Formula; Space group; System; Functional; Remark; Result
gas-phase protolysis Ru(acac)3 + HCl → Ru(acac)2Cl + Hacac; -; Hacac: acetylacetone (enol), acac: acetylacetonate; ωB97M-V//ωB97X-D3(BJ); -; "κ_Eck at 100 °C for the highest-lying TS 1; κ_Eck at 200 °C for the highest-lying TS 1; κ_Eck at 300 °C for the highest-lying TS 1; κ_Eck at 400 °C for the highest-lying TS 1"
breaking of the Si-O bond in a cluster model of SiGe, SiH(GeH3)2-OH, on reaction with F⁻ in the aqueous phase; -; microsolvated by 3 extra waters, 1 mol/L etchant, associative route; ωB97M-V/SMD//B3LYP-D4; this method missed its lab check; "electronic complexation energy (reactant complex minus separated reactants) -48.1 kJ mol⁻¹; relative electronic energy of TS1 (Si–F bond forming, separated reactants = 0) -29.2 kJ mol⁻¹; adduct-intermediate electronic energy measured from the reactants at infinite separation -45.0 kJ mol⁻¹; electronic energy of TS2 (Si–O bond cleavage and 2 H transfers) relative to separated reactants 27.8 kJ mol⁻¹; E_elec(PC) rel. to isolated reactants 22.9 kJ mol⁻¹"
In-Ga-Zn oxide (amorphous, 10:1:1 metal atomic ratio); -; without defects; LAK on r²SCAN geometries; "such values missed their lab check; a learned potential made the glass"; "average magnitude of the ¹⁷O quadrupole coupling constant C_Q (mean of 7 melt-quenched structures) 2.89 MHz; smallest site-averaged ¹⁷O C_Q magnitude among 7 quenched models 2.76 MHz; largest site-averaged ¹⁷O C_Q magnitude among 7 quenched models 3.09 MHz; 1σ sample-to-sample spread in the mean absolute ¹⁷O quadrupolar coupling constant C_Q across 7 quenched samples 0.11 MHz; average absolute ⁶⁷Zn quadrupole coupling constant C_Q over 7 quenched models 22.0 MHz; minimum mean magnitude of the ⁶⁷Zn nuclear quadrupole coupling constant C_Q over 7 quenched samples 16.2 MHz"
adsorbed manganese cluster of 3 atoms on clean RuAl(110); -; most favorable adsorption geometry found, cluster unreacted with the surface; PBEsol; the same calculation in r2SCAN+rVV10 missed its lab check; "cluster binding energy per atom vs. separated adatoms on the surface (positive = bound) 0.08 eV; ΔE for detaching one adatom to infinite separation on the surface 0.12 eV; binding energy per atom relative to free atoms (positive = bound) 3.97 eV"
hydrogen-passivated Si0.5Ge0.5(100)-2×1 surface with a single H bonded to every dimer atom; -; etch step (*Ge)(*Si)(*SiH)GeH + HF(g) → (*Si)(*SiH)GeHF + *GeH (HF breaking the Ge-Ge back bond), reacting Ge with initial Ge–H 1.54 Å, Ge–Si 2.40 and 2.46 Å and Ge–Ge 2.44 Å, 2.44 Å bond cleaved, 1.22 nm² supercell; HSE06-D3(BJ)//r²SCAN+rVV10; "not checked against measurements; one random arrangement of the alloy"; "E_ads of the reactant (negative if bound) -0.19 eV; relative energy of the product (separated reactants = 0) 0.61 eV"
surface reaction H2O_ads → OH_ads + H_ads on Ru(0001) with 2.0 × 10¹⁴ cm⁻² of preadsorbed CH2CHCHCH2; -; surface cell area 1.02 nm²; r²SCAN+rVV10//rev-vdW-DF2; the same calculation in rev-vdW-DF2 missed its lab check on clean surfaces' barriers; "transition-state energy relative to the adsorbed reactant 0.63 eV; reverse activation barrier from the separately adsorbed products 1.30 eV; transition-state destabilisation relative to the clean surface, both energies referenced to the gas (positive = less stable) -0.03 eV"
silicon (space group Fd-3m) substitutionally doped with beryllium to 3.9×10²⁰ atoms/cm³ (0.781 atomic percent); -; periodically doped with neutral impurities, r2SCAN cell parameters from before doping, excluding SOC; r2SCAN; "the same calculation in HSE06 missed its lab check; the mass is rough, as the band is strongly mixed"; "optical (conductivity) effective mass of holes 0.392 m₀; intraband plasma frequency 1.65 eV"
In-Ga-Zn oxide (amorphous, 4:1:1 metal atomic ratio); -; "Ga atom (bonded to 4 O; 3.90 Å from the defect) at an O vacancy (charge +2; the missing O was bonded to 4 In; nearest metals In at 2.0 Å, In at 2.6 Å, In at 2.6 Å, In at 2.7 Å and In at 3.6 Å)"; HSE06 on r²SCAN geometries; "such values missed their lab check; a learned potential made the glass; includes a lasting rearrangement of the glass"; ⁷¹Ga quadrupolar coupling constant C_Q 7.7 MHz
crystalline InGaZnO4 (R3m) containing 4.9×10²⁰ cm⁻³ of substitutional Sb on 4% of the Zn positions; -; Ga and Zn ordered into separate layers, periodic C1h impurity centers in the neutral charge state, lattice vectors from r2SCAN before doping, SOC off; LAK on r²SCAN geometries; the same calculation in HSE06 missed its lab check; "Fermi level position with respect to the valence band edge (EF − Ev) 2.844 eV; doping-induced increase in optical bandgap 0.868 eV; electron conductivity effective mass 0.402 m₀; intraband plasma frequency 1.30 eV"
adsorbate-free Ge(100) with buckled Ge-Ge dimers in a p(2×2) arrangement; -; "C atom (in C4H10N; bonded to 2 H, N and C; one of 2 alike) of the adsorbed product of the step SiH2(NEt2)2 → SiH2(NEt2)* + NEt2*, θ = 0.78 nm⁻²"; PBEsol ΔSCF on r²SCAN+rVV10 geometries; "not checked against measurements; the product may have lower forms"; C 1s binding energy shift relative to the C bonded to 2 H, N and C in SiH2(NEt2)2 vapor -1.05 eV
In-Zn-O in the amorphous phase (In:Zn at. ratio 1:5); -; "O atom (bonded to 4 Zn; 3.37 Å from the defect) at an O vacancy (charge 0; the missing O was bonded to 1 In and 3 Zn; nearest metals Zn at 1.7 Å, Zn at 1.7 Å, Zn at 1.7 Å, In at 2.5 Å and In at 3.4 Å)"; LAK on r²SCAN geometries; "such values missed their lab check; a learned potential made the glass"; ¹⁷O NMR quadrupolar coupling parameter C_Q 1.70 MHz
reaction Ir(MeCp)(chd)* → Ir(cyclo[C(CH2)CHCHCHCH])(chd)* + H* on Ir(111) precovered with 5.6 CO per nm²; -; 1.61 nm² cell, chd: 1,3-cyclohexadiene; optB88-vdW//rev-vdW-DF2; "the same calculation in rev-vdW-DF2 missed its lab check on clean surfaces' barriers; it binds differently on the clean surface"; transition-state destabilisation relative to the clean surface, both energies referenced to the gas (positive = less stable) 0.16 eV
monoclinic zirconium dioxide; P21/c; N–Sr defect pair (N_O–Sr_Zr), charge +3, on the O site with 3 Zr at 2.05 to 2.16 Å, atom: O with 1 N at 1.27 Å, 2 Zr at 2.27 to 2.60 Å and 1 Sr at 2.41 Å, 1.3 Å from the defect; PBEsol ΔSCF on r²SCAN geometries; "such values missed their lab check; less sure, as charge may have moved towards the hole"; "O 1s core-level shift relative to the same site in the perfect crystal 4.27 eV; O 1s binding energy minus its site-averaged value in the defect-free lattice 4.04 eV"
vitreous CaMgSi2O6; -; reaction Mg-O + NH3 → Mg-NH2 + H-O of one molecule with one Mg-O bond, one typical bond of length 1.96 Å, attacked Mg linked to 4 O, leaving O linked to 1 Si, 1 Mg and 1 Ca making 104° and 127° with the bond; r²SCAN on r²SCAN+rVV10 geometries; "barely checked against measurements; a learned potential made the glass; other bonds change too; probably about 0.2 eV too low, to judge by coupled cluster on molecules; the search is unsure in glasses with a metal; the attacked bond doesn't fully break"; TS energy (relative to the isolated molecule and bare glass) 1.98 eV
an O vacancy near the interface of SiO2 on the polar faces of Al0.25Ga0.75N; -; 4.1 Å into the amorphous SiO2 from interface 2, the N face, (000-1), of Al0.25Ga0.75N against SiO2, at a site bonded to 2 Si; r2SCAN; "one site in one model; a metastable level in HSE06; the same calculation in HSE06 missed its lab check"; "ε(+2/+1) − E_VBM, Al0.25Ga0.75N 0.52 eV; ε(+1/0) − E_VBM, Al0.25Ga0.75N 0.54 eV"
amorphous In-Ga oxide (In:Ga = 1:5); -; "O atom (bonded to 3 Ga; 3.85 Å from the defect) at interstitial H (charge -1; as a hydroxyl; nearest metals Ga at 2.4 Å, Ga at 2.5 Å, Ga at 2.5 Å, Ga at 2.7 Å and Ga at 2.8 Å)"; r2SCAN; "not checked against measurements; a learned potential made the glass; metals trap two of the electrons, and in HSE06 such forms are almost never as stable as charge +1; without the cell's charged background, about 0.2 eV higher per unit of positive charge; with the core hole its sign may differ"; "initial-state O 1s core-level shift (CLS) from the mean O binding energy in the defect-free film 0.25 eV; initial-state O 1s core-level binding energy shift relative to the same atom in the defect-free structure -0.43 eV"
cubic boron nitride; F-43m; S–vacancy defect pair (S_N–V_N), charge +1, spin 1/2, about Cs symmetry, nucleus: B with 3 N at 1.54 to 1.66 Å and 1 B at 2.00 Å, 2.71 Å from the atom with the most spin; HSE06; "a lower, rearranged state exists; in a test radical the isotropic part was over 25% off the all-electron value"; "principal ¹¹B hyperfine coupling constant of smallest magnitude 56.1 MHz; intermediate-magnitude principal value of the ¹¹B hyperfine tensor 57.6 MHz; largest-magnitude principal value of A(¹¹B) 85.2 MHz; core spin-polarisation contribution to the ¹¹B Fermi contact term -8.12 MHz"
HfSiO4; I41/amd; Ni on Hf's site, charge -2, spin 1, about C2v symmetry, nucleus: Hf with 8 O at 2.06 to 2.31 Å, 3.43 Å from the atom with the most spin, mean of 2 alike; HSE06; "hardly checked against measurements for such a metal; the isotropic part lacks core polarization"; "¹⁷⁷Hf HFC principal value Aii (lowest in magnitude) -0.92 MHz; intermediate-magnitude principal value of the ¹⁷⁷Hf hyperfine tensor -1.13 MHz; hafnium-177 hyperfine interaction tensor eigenvalue farthest from zero -1.28 MHz"
amorphous InGaZnO4 generated with a cooling rate of 270 K/ps; -; "O atom (neighbours Ga at 1.90 Å (which has 5 O), Ga at 2.00 Å (5 O), In at 2.16 Å (4 O); 3.54 Å from the defect) at an O vacancy with one H 3.7 Å away (charge 0; as H on metal; the missing O was bonded to 2 In and 1 Ga; the metals nearest to the vacant site are In at 2.0 Å, Zn at 2.2 Å, Zn at 2.6 Å, Zn at 2.7 Å and Ga at 2.9 Å)"; LAK on r²SCAN geometries; "a learned potential made the glass; it may ionize in a larger cell"; "s-like net spin within the atom's PAW radius 0.008 electrons; α minus β p-electron population in the atom's PAW sphere 0.058 electrons"
wurtzite GaN; P63mc; interstitial B, charge +1; PBEsol; -; "distance between B and its nearest N neighbour 1.29 Å; k_stretch(B–N) for the nearest N 63.0 eV/Å²; distance between B and its nearest Ga neighbour 1.93 Å; k_stretch(B–Ga) for the nearest Ga 15.3 eV/Å²; B–Ga distance (2nd to 4th nearest Ga atoms) 2.45 Å; k_stretch(B–Ga) for the 2nd–4th closest Ga atoms to B 2.6 eV/Å²"
bixbyite yttria; -; N–vacancy defect pair (N_O–V_Y), q = -1, S = 1/2, 6-fold coordinated Y site with a mean O–Y distance of 2.28 Å, approximate C1 symmetry; DD-PBE0 on HSE06 geometries; this charge is never the stable one; "total spin population on the N atoms 0.73 electrons; total spin population on the O atoms 0.25 electrons; total spin population on the Y atoms 0.02 electrons"
tetragonal titanium aluminide; P4/mmm; Ar bound to the Al vacancy, Ar coordinated by 4 Ti and 4 Al; r2SCAN; run without spin, though r2SCAN would give the crystal moments; "lowest of the three local vibrational mode energies of Ar (host atoms fixed) 23 meV; Ar vibrational energy ħω (middle of three modes, frozen host lattice) 23 meV; vibrational quantum hν of Ar in a rigid host (stiffest of three modes) 23 meV"
4H-SiC; P63mc; B on C's site next to Be on Si's site, 4H polytype, charge 0, spin 1/2, on the hexagonal site of Si and the quasi-cubic site of C, about Cs symmetry, nucleus: Si with 3 C at 1.87 to 1.90 Å and 1 B at 1.96 Å, 1.96 Å from the atom with the most spin, mean of 2 alike; r²SCAN on HSE06 geometries; "this charge is never the stable one; probably depends on the cell's size"; Voronoi atomic spin population ρ 0.023 electrons
palladium diffusion along the Σ5 (310)[001] symmetric tilt grain boundary in fcc rhodium; -; -; RPBE; "the same calculation in r2SCAN missed its lab check; may depend on the cell's width"; "total activation energy for diffusion along [001] 1.55 eV; total activation energy for diffusion along [1-30] 1.66 eV; activation energy difference relative to bulk diffusion, along the easiest direction -1.76 eV; minimum Qgb plus segregation energy, relative to lattice diffusion -2.11 eV"